| Crystal | System | Method | Minimum Si-Rh distance [Å] | Si solute Bader net charge [e] | Grain boundary expansion relative to the clean boundary, measured along the boundary normal [Å] |
|---|---|---|---|---|---|
| Si at the Σ3 (111)[1-10] symmetric tilt grain boundary (coherent twin) in fcc Rh | substituting for Rh, 3.2 solute atoms per nm² | r2SCAN meta-GGA | 2.63 | 0.65 | -0.03 |